{"formula": "LiZnBO3", "sg": "P-1", "xc": "RPA@r²SCAN", "formation energy per atom [eV/atom]": -2.32}
{"formula": "CuGe2PdSr", "sg": "No. 119", "xc": "SG4", "formation energy per atom [eV/atom]": -0.56}
{"formula": "Ta2V3N5", "sg": "P-6m2", "xc": "r²SCAN+D3(BJ)-ATM", "formation energy per atom [eV/atom]": -1.33}
{"formula": "MoNb", "sg": "No. 38", "xc": "HSE", "formation energy per atom [eV/atom]": -0.08}
{"formula": "ordered In0.75Ga0.25Se0.5S0.5", "sg": "No. 8", "xc": "optB88-vdW", "remark": "doubtful: it includes the strain energy of another functional's geometry", "formation energy per atom [eV/atom]": -0.55}
{"formula": "InGa6P4Sb3", "sg": "Cm", "xc": "r²SCAN+rVV10", "formation energy per atom [eV/atom]": -0.30}
{"formula": "Ga2InPd2Sc", "sg": "No. 164", "xc": "PET-OMat-S (machine-learned potential)", "formation energy per atom [eV/atom]": -0.61}
{"formula": "CdMg2Se2Te4Zn3", "sg": "No. 5", "xc": "LDA", "remark": "doubtful: it includes the strain energy of another functional's geometry", "formation energy per atom [eV/atom]": -0.60}
{"formula": "ordered Ga0.5Al0.5Se", "sg": "No. 187", "xc": "rVV10", "formation energy per atom [eV/atom]": -0.63}
{"formula": "AgInPtSc", "sg": "No. 216", "xc": "optB88-vdW", "formation energy per atom [eV/atom]": -0.65}
{"formula": "ordered Sn0.5Si0.5PbO4", "sg": "No. 12", "xc": "r²SCAN", "formation energy per atom [eV/atom]": -1.55}
{"formula": "CaMn2O8", "sg": "P-3m1", "xc": "r²SCAN+rVV10", "formation energy per atom [eV/atom]": -1.65}
{"formula": "CuNi2Pb", "sg": "No. 139", "xc": "r²SCAN", "formation energy per atom [eV/atom]": 0.18}
{"formula": "Ga2SSeTe", "sg": "Cm", "xc": "LDA", "remark": "doubtful: it includes the strain energy of another functional's geometry", "formation energy per atom [eV/atom]": -0.47}
{"formula": "NaLi2YSb2", "sg": "P-3m1", "xc": "GGA-PBEsol", "formation energy per atom [eV/atom]": -0.80}
{"formula": "MoNbS2Se2", "sg": "No. 187", "xc": "PET-OMat-S (machine-learned potential)", "remark": "doubtful: it includes the strain energy of another functional's geometry", "formation energy per atom [eV/atom]": -0.85}
{"formula": "Al2FeIr2NiTi2", "sg": "No. 115", "xc": "GGA-PBEsol", "formation energy per atom [eV/atom]": -0.81}
{"formula": "Ag2CdSe4Sn", "sg": "No. 121", "xc": "r²SCAN", "formation energy per atom [eV/atom]": -0.41, "experimental value": "Ag2CdSe4Sn (orthorhombic, Cmc21): formation enthalpy -300.8 kJ/mol (298 K, EMF)"}
{"formula": "TaNiGe2", "sg": "P4/mmm", "xc": "PET-OMat-S (machine-learned potential)", "formation energy per atom [eV/atom]": 0.03}
{"formula": "K2O6TeTi", "sg": "No. 225", "xc": "r²SCAN", "formation energy per atom [eV/atom]": -2.15}
{"formula": "Ba2ZnO2ClBr", "sg": "I4mm", "xc": "GGA-PBEsol", "formation energy per atom [eV/atom]": -2.28}
{"formula": "CoRuV6", "sg": "No. 200", "xc": "r²SCAN", "formation energy per atom [eV/atom]": -0.22}
{"formula": "AlLuS6Y2", "sg": "No. 146", "xc": "HSE", "formation energy per atom [eV/atom]": -1.95}
{"formula": "Lu2AgSn", "sg": "Fm-3m", "xc": "r²SCAN-L", "formation energy per atom [eV/atom]": -0.40}